a-Al2O3, reaction Al-O + CH3OH → Al-OCH3 + H-O of one molecule with one Al-O bond, for one 1.73 Å Al–O bond chosen for its low-energy transition state, attacked Al coordinated by 4 O, leaving O by 3 Al, Al–O–Al angles 127° and 134° to that bond; PBE0-D3(BJ) on r²SCAN+rVV10 geometries (remark: a learned potential made the glass); calculated gamma-point energy gap of the simulation cell before exposure to the molecule 6.29 eV; calculated zone-center band gap of the supercell with the intact molecule next to the reaction site 6.34 eV
Si(100)-(2×1), with one F on each dimer atom, one impact of a neutral 5 eV Cl atom, incident along the normal, on a line that passes 1.31 Å from Si 2.5 Å below the top and 0.63 Å from Si 3.9 Å below the top, slab at 0 K, depths below the host's highest atom, negative above it; r²SCAN molecular dynamics (remark: the total energy wasn't well conserved; one trajectory, not a mean); kinetic energy of the substrate at t = 292.5 fs 2.01 eV
amorphous SiO2 with 4.1 OH per nm², MoCl5 adsorbed on a full inhibitor layer of dichlorodimethylsilane (bound by SiMe2Cl2 + H* → SiC2H6Cl* + HCl; 2.8 per nm²), 1.45 nm² cell, gas at 10 Pa; transition-state theory on rev-vdW-DF2//r²SCAN+rVV10 (remark: not checked against measurements; one patch of a glass that a learned potential made; the slab has a lower form; with estimated vibrations); log10(equilibrium coverage) of the molecularly adsorbed species at 400 °C, as a fraction of sites and with reactions neglected -10.1
antipolar orthorhombic (Pbca) ZrO2 with Si on 6.25% of the cation sites, clamped to the polar phase's (001) plane at +1% biaxial strain, in its own lowest orientation, one quasi-random Zr30Si2O64 cell; GGA-PBEsol (remark: not checked against measurements); total energy minus that of the monoclinic film 81.9 meV per formula unit